DFT results

silicon (001) (clean, 2x1 reconstruction), band of the Si-Si stretch of SiH2 bonded to two Si (mixed with the motion of the slab's own bonds; the higher in wavenumber of 2 such; one mode per cell) at the reacting site after the step SiH2(g) → SiH2* (at the two atoms of one dimer (bare Si and bare Si)), simulation cell of 2.4 nm²
functional: r²SCAN+rVV10
remark: not checked against measurements; this method's intensities are noisy on Si and Ge, and weak ones by twofold or more; the product may have lower forms
IR band intensity per simulation cell (electric field along the surface normal): 0.2 km/mol

(101) facet of SiO2 (α-cristobalite) terminated by NH2 at an areal density of 4.9 nm⁻², band of the Si-N stretch of NH2 bonded to Hf and Si (mixed with the motion of the slab's own bonds; 2 modes per cell) at the reacting site after the step N-H* + HfCl4 → N-HfCl3* + HCl, simulation cell of 1.6 nm²
functional: PBEsol
remark: not checked against measurements; one of several forms of this termination; the product may have lower forms; rough, from few k-points
IR intensity per cell summed over both in-plane directions: 240 km/mol

β-Si3N4(0001) with 6.0 NH2 and 6.0 NH per nm², band of the antisymmetric Mo-F stretch of F bonded to Mo (mixed with the motion of the slab's own bonds; the higher in wavenumber of 2 such; 2 modes per cell) at the reacting site after the step N-MoF5* + NH3 → N-MoF4(NH2)* + HF (earlier: MoF6 binds at N-H and loses F as HF; one surface proton had also moved), 1.5 nm² cell
functional: r²SCAN+rVV10
remark: not checked against measurements; the product may have lower forms; less sure, as it couples to atoms that were held
IR band intensity per simulation cell (electric field along the surface normal): 75 km/mol

Ge(110), with one H on each top Ge atom, band of the bend of GeH bonded to three Ge (24 modes per cell), 1.4 nm² cell
functional: rev-vdW-DF2
remark: not checked against measurements
IR band intensity per simulation cell (electric field along the surface normal): 18 km/mol

aminated monoclinic HfO2(001), with 3.8 bridging NH2 and 3.8 bridging OH per nm², band of the O-H stretch of hydrogen-bonded OH bonded to two Hf (4 modes per cell), simulation cell of 1.1 nm²
functional: PBEsol
remark: not checked against measurements
IR band intensity per simulation cell (electric field along the surface normal): 4.6 km/mol

Ru(0001) (clean), band of the bend of CH bonded to two C and Ru (mixed with the C-C stretch of CH bonded to two C and Ru; the 2nd highest in wavenumber of 7 such; one mode per cell) at the reacting site after the step aniline → NHPh* + H* (aniline dissociates at a bond to H), simulation cell of 1.0 nm²
functional: rev-vdW-DF2
remark: not checked against measurements; the product may have lower forms
IR band intensity per simulation cell (electric field along the surface normal): 0.0 km/mol